According to PBEsol on r2SCAN+rVV10 geometries, a polar o-phase (Pca21) Hf0.5Zr0.5O2 (010) film with 4 layers of metal ions and vacuum on both sides ([001] polar axis, Hf and Zr on alternating atomic planes, H2O adsorbed on both surfaces at 2 per 27 Å² each) (remark: the same calculation in r2SCAN+rVV10 missed its lab check) has a surface energy (mean of both faces, relative to the crystal and free H2O at 0 K) of -0.15 J/m2 and an energy change from the bare film (per H2O taken up, negative if favorable) of -1.603 eV. According to LDA on r2SCAN+rVV10 geometries, a free-standing (110) slab of tetragonal (P42/nmc) ZrO2 with 8 cation layers (top and bottom surfaces each with 2 H2O added per 26 Å², Miller indices of the 3.6 × 3.6 × 5.2 Å cell) (remark: the same calculation in r2SCAN+rVV10 missed its lab check) has a surface energy (mean of both faces, relative to the crystal and free H2O at 0 K) of -0.63 J/m2 and an energy change from the bare film (per H2O taken up, negative if favorable) of -2.236 eV. According to r2SCAN+rVV10, a free-standing (101) film of 6 cation layers cut from polar orthorhombic (Pca21) HfO2 (polar axis c, with 1 × (F⁻ added on the positive face and O replaced by F on the negative face) per 36 Å² cell) (remark: not checked against measurements) has a surface energy (mean of both faces, relative to the crystal and free HF and H2O at 0 K) of 1.37 J/m2, an energy relative to the bulk monoclinic (P21/c) phase and free HF and H2O at 0 K of 564.2 meV per cation, an energy of the crystal that it was cut from relative to the bulk monoclinic (P21/c) phase of 44.8 meV per cation, an energy change from the bare film (per pair of charges put on the faces, taking up HF and giving off H2O, negative if favorable) of -4.414 eV, a vacuum level at the polarization's positive face minus that at its negative face of -0.41 eV and a change in ionisation energy from the bare film (from the bulk band edge, mean of both faces) of 0.81 eV. At the r2SCAN+rVV10 level, a substrate-free TiO2 film (tetragonal rutile, P42/mnm) with (001) orientation and 10 layers of cations (2×2 slab, coverage of 4 H2O per 84 Å² on each face) (remark: this method missed its lab check) shows a surface energy (mean of both faces, relative to the crystal and free H2O at 0 K) of 0.47 J/m2 and an energy change from the bare film (per H2O taken up, negative if favorable) of -1.574 eV. At the r2SCAN+rVV10//rev-vdW-DF2 level, a Co1 Si2(311) slab (Fm-3m, no. 225) (outer planes as cut: Si/Co/Si/Si at depths of 0.0/0.4/0.8/1.6 Å) (remark: not checked against measurements) shows a surface energy of 2.53 J/m2. According to r2SCAN+rVV10 on rescaled PBEsol geometries, a Ni1 Si2(021) slab (fluorite structure, unreconstructed, terrace ending in a whole Si-Ni-Si layer, vicinal to (111), third lowest-energy edge termination in PBEsol at midway chemical potentials, whose least coordinated atom is Si with 4 neighbours, stoichiometric) (remark: not checked against measurements) has a surface energy of 1.83 J/m2.